DFT results

Formula  Space group  Functional  Wavelength (dip in reflectance) [nm]  Reflectance (dip in reflectance) [%]
tetragonal Sc2TaFe  P4mm  r²SCAN  550  47
tetragonal V2Ru3Pt  I4_1/amd  r²SCAN  520  65
hexagonal LaRu3B2  P6/mmm  r²SCAN  520  41
Ca2Au3In4Ge2  Cmmm  r²SCAN  600  54
tetragonal RuZn3  I4/mmm  r²SCAN  580  46
hexagonal ZrNiSn (zirconium nickel stannide)  P6_3mc  r²SCAN  430  45
trigonal Mg2Ga7  P-31m  r²SCAN  560  77
Ti4CuAlC2  P-6m2  r²SCAN  610  42